{"formula": "RbMgMnSb₂ (rubidium magnesium manganese antimonide)", "sg": "No. 67", "xc": "r²SCAN", "density [g/cm³]": 4.28, "energy above competing phases [meV/atom]": 44, "cohesive energy [eV/atom]": 2.65, "states at Fermi level [per eV per atom]": 0.27}
{"formula": "Mg₄VO₅ (magnesium vanadium oxide)", "sg": "No. 139", "xc": "r²SCAN", "shear modulus [GPa]": 129, "Young's modulus [GPa]": 310}